Task: estimate the r2SCAN result for ZrTiBi in No. 139.
Answer: enthalpy of formation -0.36 eV per atom

Q: What does PBE give for CoRh2Te4 in No. 227?
A: The enthalpy of formation is -0.28 eV per atom.

Task: estimate the r2SCAN+U result for SrVReO6 in No. 129.
Answer: enthalpy of formation -2.46 eV per atom

Task: estimate the HSE06 result for B1 RbF.
Answer: enthalpy of formation -2.73 eV per atom
Measurements on it find a formation enthalpy of -133.2 kcal/mol (from solid metal and gaseous halogen).

Q: What does r2SCAN+D4 give for V2Pt3 in No. 139?
A: The enthalpy of formation is -0.61 eV per atom.

Q: What does r2SCAN give for MgHgSiS4 in No. 82?
A: The enthalpy of formation is -0.86 eV per atom.

Q: What does r2SCAN give for CuFeS2 in Pmc21?
A: The enthalpy of formation is -0.53 eV per atom.
Experiment gives CuFeS2 (tetragonal, I-42d) a formation enthalpy of -190.4 kJ/mol (298 K).

Q: What does PBE give for Ti3Co in No. 63?
A: The enthalpy of formation is -0.20 eV per atom.

Q: What does PBE give for GdUO4 in No. 141?
A: The enthalpy of formation is -3.39 eV per atom.

Q: What does r2SCAN give for NbRe in No. 221?
A: The enthalpy of formation is -0.36 eV per atom.

Q: What does r2SCAN+rVV10 give for RbVO2F in No. 25?
A: The enthalpy of formation is -2.70 eV per atom.

Q: What does r2SCAN give for V2Be3Si in No. 63?
A: The enthalpy of formation is -0.46 eV per atom.

Q: What does r2SCAN give for MgIrO3 in R-3?
A: The enthalpy of formation is -1.62 eV per atom.

Q: What does r2SCAN give for Cs2KCoI6 in No. 225?
A: The enthalpy of formation is -1.07 eV per atom.

Q: What does r2SCAN give for ScRh3B in Pm?
A: The enthalpy of formation is -0.72 eV per atom.

Q: What does r2SCAN+U give for NaFeO3 in Fddd?
A: The enthalpy of formation is -1.28 eV per atom.

Task: estimate the r2SCAN result for LiMgCo2H6 in No. 123.
Answer: enthalpy of formation -0.22 eV per atom

Task: estimate the r2SCAN+rVV10 result for TlHgAuTe2 in Pnma.
Answer: enthalpy of formation -0.14 eV per atom

Q: What does r2SCAN give for Li3Lu3SnGe2 in P-62m?
A: The enthalpy of formation is -0.74 eV per atom.

Task: estimate the r2SCAN+D4 result for RhBi3 in No. 62.
Answer: enthalpy of formation -0.12 eV per atom

Q: What does HSE06 give for Ra2MgUO6 in No. 225?
A: The enthalpy of formation is -3.09 eV per atom.

Q: What does r2SCAN give for sulvanite Cu3VS4 in P-43m?
A: The enthalpy of formation is -0.72 eV per atom.

Task: estimate the r2SCAN+rVV10 result for Ag2PdI6 in No. 162.
Answer: enthalpy of formation -0.18 eV per atom

Q: What does PBE give for InOBr in No. 59?
A: The enthalpy of formation is -1.25 eV per atom.

Task: estimate the r2SCAN result for TmCuW2O8 in P-1.
Answer: enthalpy of formation -2.48 eV per atom

Q: What does HSE06+D3 give for NaBiS2 in C2?
A: The enthalpy of formation is -0.86 eV per atom.

Q: What does r2SCAN+rVV10 give for AgPbSbSe3 in No. 8?
A: The enthalpy of formation is -0.35 eV per atom.

Task: estimate the PBE result for Ba5Sb3H in No. 193.
Answer: enthalpy of formation -1.00 eV per atom

Task: estimate the r2SCAN+rVV10 result for montroydite (HgO) in No. 62.
Answer: enthalpy of formation -0.42 eV per atom
In the lab, it shows a formation enthalpy of -90.7 kJ/mol (red, orthorhombic, 298 K).

Q: What does r2SCAN give for LiCr5Se8 in C2/m?
A: The enthalpy of formation is -0.87 eV per atom.

Task: estimate the r2SCAN+rVV10 result for AcSn2IBr6 in No. 11.
Answer: enthalpy of formation -1.39 eV per atom

Task: estimate the r2SCAN result for MgMn2As2 in No. 115.
Answer: enthalpy of formation -0.56 eV per atom